Within DFT-r2SCAN, an O atom (bonded to 2 In and 2 Zn; 2.59 Å from the defect) at an O vacancy holding two H (charge 0; as two H on metals; the missing O was bonded to 3 In and 1 Zn; nearest metals In at 1.8 Å, Zn at 2.0 Å, In at 2.2 Å, In at 2.6 Å and Ga at 3.5 Å) in amorphous InGaZnO4 (remark: such values missed their lab check; a learned potential made the glass; includes a lasting rearrangement of the glass) is found to have a ¹⁷O quadrupolar coupling constant C_Q of 1.71 MHz and a ηQ of 0.54.